When CdZn2S3 (space group Imm2) is calculated with hybrid DFT (HSE06), the formation energy is -0.90 eV per atom. We ran OFR2 on D03 Fe3Ga (space group Fm-3m) and found that its formation energy is -0.07 eV per atom. When AlFe5Si4 (space group P4/mmm) is calculated with DFT (r2SCAN), the formation energy is -0.28 eV per atom. We ran HSE06+D3 on 3R-ZrCl2 and found that its formation energy is -1.94 eV per atom. Experiment gives ZrCl2 (phase not stated) a formation enthalpy of -124 kcal/mol. We ran DFT (r2SCAN) on Pt2Nb (space group Immm) and found that its formation energy is -0.77 eV per atom. We ran DFT (r2SCAN) on TaNd6O12 (space group P-1) and found that its formation energy is -3.50 eV per atom. We ran DFT (r2SCAN) on Al2AsP (space group R3m) and found that its formation energy is -0.68 eV per atom. We ran DFT (r2SCAN) on BaTi2As2O (space group P4/mmm) and found that its formation energy is -1.82 eV per atom.